Computed values

- Cu2CoSiSe4 (Fmm2, No. 42): OFR2 largest local spin magnetic moment μ_spin 2.095 Bohr magnetons